At the DFT-HSE06 level, Sn4CuTi (P4/mcc) shows a density of states within about 0.4 eV of the Fermi level of 0.505 states/eV per atom. At the DFT (LDA) level, a neutral H interstitial in KYO2 (P63/mmc) (32-atom cell) shows a calculated widest gap near the Fermi level of 3.516 eV and a calculated gap between filled and empty levels of 0.000 eV. According to DFT-PBEsol, TaW6 (R-3) has a density of states within about 0.2 eV of the Fermi level of 0.368 states/eV per atom. At the r2SCAN+SOC level, Ge2Si3C3 (Pm) shows a density of states within about 0.4 eV of the Fermi level of 0.173 states/eV per atom. At the N12 level, Pb substituting for Ge in CoTl2GeO6 (R3) (1 in 4) shows a density of states within about 0.4 eV of the Fermi level of 0.334 states/eV per atom, a spin polarisation near the Fermi level of -63.95 %, a net spin moment of the cell of 12.21 μB and a largest spin moment on one atom of 2.511 μB. At the DFT-HSE06 level, Pd3B (Pnma) shows a density of states within about 0.4 eV of the Fermi level of 0.285 states/eV per atom. According to DFT (LDA), a neutral H vacancy (6-fold site) in Cs3CdH5 (I4/mcm) (36-atom cell, from the pure elements) (remark: doubtful: it includes the strain energy of another functional's geometry) has a formation energy of 0.67 eV. According to r2SCAN+SOC, a neutral Au vacancy defect (Vac_Au) (6-fold site) in Ga2AgAu5 (I4/mcm) (32-atom supercell) has a density of states within about 0.4 eV of the Fermi level of 0.264 states/eV per atom. At the HLE17 level, InTl5S4 (C2/m) shows a calculated smallest direct gap of 1.668 eV. At the DFT (LDA) level, a substitutional Ag impurity at the Mg site (Ag_Mg) (site 2 of 2) in MgSe (magnesium selenide) (Pmmn) (1 of 24 replaced) shows a net spin moment of the cell of 1 μB and a largest spin moment on one atom of 0.214 μB. At the DFT-PBEsol level, C substituting for S in TiS (P63/mmc) (1 in 18) shows a substitution energy of 2.78 eV. At the DFT-r2SCAN level, Pt3Pd9Nb4 (Cm) shows a formation energy of -0.55 eV/atom. At the DFT (LDA) level, a (001)-oriented MoRh2O6 surface (P4_2/mnm) (4.5 Å thick film) shows a density of states within about 0.2 eV of the Fermi level of 0.889 states/eV per atom. At the DFT-r2SCAN level, a (100)-oriented TlCs2Cl5 surface (I4mm) (7.7 Å thick film) shows a surface energy of 0.11 J/m2. At the DFT-HSE06 level, NiLaO6I (P312) shows a largest spin moment on one atom of 1.742 μB. According to r2SCAN+SOC, ZrTi5N6 (P4/mmm) has a density of states within about 0.4 eV of the Fermi level of 0.399 states/eV per atom. At the DFT-r2SCAN level, a substitutional Bi impurity at the Sb site (Bi_Sb) in Ga4GeSb2Te (I-42m) (1 of 10 replaced) shows a substitution energy of 0.51 eV. According to r2SCAN+SOC, GaZr2C (R-3m) has a density of states within about 0.4 eV of the Fermi level of 0.330 states/eV per atom. According to OFR2, AuRu4Sc5 (P4/mmm) has a calculated band gap of 0.00 eV. At the DFT (LDA) level, YAgSTe (P21) (remark: doubtful: it includes the strain energy of another functional's geometry) shows a formation energy of -1.14 eV/atom. According to MACE-MPA-0+D3(BJ) (machine-learned potential), a substitutional C impurity at the N site (C_N) in GaInNAs (Pmc2_1) (1 of 8 replaced) has a substitution energy of 2.10 eV. At the DFT-r2SCAN level, a substitutional Se impurity at the Cl site (Se_Cl) in RhTlCs2Cl6 (Fm-3m) (1 of 24 replaced) shows a net spin moment of the cell of 1 μB and a largest spin moment on one atom of 0.406 μB. At the AK13 level, the neutral Li interstitial (Li_i) in Ti2Al2GeO9 (C2/m) (56-atom supercell) shows a net spin moment of the cell of 1 μB and a largest spin moment on one atom of 0.456 μB. At the DFT-r2SCAN level, Pd3CdO4 (Pm-3n) shows a lattice constant a of 5.758 Å. In experiments on it, a = 5.742 Å (NaxPt3O4 type, X-ray powder diffraction).